compound  symmetry  system  theory  result
B20 nickel monosilicide  P2$_1$3  uniaxial [111] strain of +3.6%, laterally clamped  MACE-MPA-0 (machine-learned potential)  energy relative to the unstrained structure 11.21 meV/atom; stress along the uniaxial loading direction (positive for tension) 8.374 GPa
orthorhombic AsGaInSb  Pmm2  applied [100]–[010] shear of +4.5%  PBE+D3  energy relative to the unstrained structure 3.191 meV/atom; shearing stress 0.790 GPa